DFT results

Crystal & Space group & Theory & Formation energy [eV/atom] \\
\hline
orthorhombic NiCo3Fe4 & Cmmm, No. 65 & DFT (PBEsol) & 0.0 \\